- K2Te3 (space group Pnma): phonons at Γ and the response to a field (r2SCAN+rVV10) AMSET input static dielectric constant ε_0 14.5, effective polar-mode energy E_po 16 meV